{"formula": "VWO5", "sg": "Pmn21", "xc": "PBEsol", "formation energy [eV/atom]": -2.24}
{"formula": "TaAl3", "sg": "P4/mmm, #123", "xc": "PET-OMAD-S (machine-learned potential)", "formation energy [eV/atom]": -0.11, "experiment": "TaAl3 (I4/mmm): formation enthalpy = -26.1 kcal/mol (298 K)"}
{"formula": "SnZr2SiO8", "sg": "Cmm2", "xc": "r²SCAN+rVV10", "formation energy [eV/atom]": -2.98}
{"formula": "NbSiC2", "sg": "P6_3mc, #186", "xc": "PBE", "remark": "doubtful: it includes the strain energy of another functional's geometry", "formation energy [eV/atom]": 0.11}
{"formula": "Mn3PtTe4", "sg": "C2/m, #12", "case": "spins ferromagnetic", "xc": "r²SCAN+rVV10", "remark": "doubtful: it includes the strain energy of another functional's geometry", "formation energy [eV/atom]": -0.29}
{"formula": "La7Co4Ni12", "sg": "I-42m, #121", "xc": "PBE", "formation energy [eV/atom]": -0.25}
{"formula": "VNiP2S6", "sg": "C2, #5", "xc": "PBE", "remark": "doubtful: it includes the strain energy of another functional's geometry", "formation energy [eV/atom]": -0.37}
{"formula": "Sr3PCl3", "sg": "Pm-3m, #221", "xc": "PET-OMat-S (machine-learned potential)", "formation energy [eV/atom]": -2.16}
{"formula": "SnSi3C2Ge2", "sg": "Pm, #6", "xc": "rSCAN", "remark": "doubtful: it includes the strain energy of another functional's geometry", "formation energy [eV/atom]": 0.26}
{"formula": "ThCdSe3", "sg": "Cmcm, #63", "xc": "SevenNet-l3i5 (machine-learned potential)", "formation energy [eV/atom]": -1.24}
{"formula": "NaIF2", "sg": "R-3m", "xc": "PBEsol", "formation energy [eV/atom]": -1.73}
{"formula": "SnO2", "sg": "I-4", "xc": "r²SCAN+D3(BJ)", "remark": "doubtful: it includes the strain energy of another functional's geometry", "formation energy [eV/atom]": -1.41, "experiment": "SnO2 (tetragonal, P42/mnm): formation enthalpy = -577.6 kJ/mol (298.15 K)"}
{"formula": "GeBi2S2Te2", "sg": "I-4m2", "xc": "PBEsol", "formation energy [eV/atom]": -0.06}
{"formula": "Sr2GaVN4", "sg": "P4mm, #99", "xc": "PET-OMat-S (machine-learned potential)", "formation energy [eV/atom]": -0.78}
{"formula": "Mo4SeTe7", "sg": "Pm, #6", "xc": "rev-vdW-DF2", "formation energy [eV/atom]": -0.30}
{"formula": "TiSnAs2Te2", "sg": "Imm2, #44", "xc": "PBE", "formation energy [eV/atom]": -0.25}
{"formula": "GeSi2", "sg": "P-3m1", "xc": "PBE", "formation energy [eV/atom]": 0.02}
{"formula": "HfNbO4", "sg": "Pmmn", "xc": "LDA", "remark": "doubtful: it includes the strain energy of another functional's geometry", "formation energy [eV/atom]": -3.29}
{"formula": "Al2AsSb", "sg": "P-4m2, #115", "xc": "PBEsol", "formation energy [eV/atom]": -0.25}
{"formula": "Ga4PAs2Sb", "sg": "Amm2, #38", "xc": "PBE", "formation energy [eV/atom]": -0.28}
{"formula": "Cd3MnS4", "sg": "Pmm2, #25", "xc": "MACE-MPA-0 (machine-learned potential)", "formation energy [eV/atom]": -0.64}
{"formula": "TaWS4", "sg": "P-6m2, #187", "xc": "PBE", "remark": "doubtful: it includes the strain energy of another functional's geometry", "formation energy [eV/atom]": -0.97}
{"formula": "Zr2Ni12GaSn11", "sg": "P-6m2, #187", "xc": "PBE", "formation energy [eV/atom]": -0.26}
{"formula": "Ba2InNbO6", "sg": "Amm2, #38", "xc": "SevenNet-0 (machine-learned potential)", "formation energy [eV/atom]": -2.55}